Computed values

formula	system	method	remark	energy relative to AbC AbC stacking [meV per unit cell]	interlayer spacing between the facing atomic planes [Å]	electrostatic potential step (vacuum above minus below) [mV]
PtSSe-on-SnS$_{2}$ heterobilayer at a fractional upper-layer shift of 5/6 of the long unit-cell diagonal from the AbC CaB registry, PtSSe ordered S-Pt-Se bottom to top	lateral sites named A, B, C from below, anions in upper case, cations in lower case, layers strained to a common in-plane lattice, AbC AbC at 1/3	r2SCAN+rVV10	not checked against measurements	58.78	3.410	657.8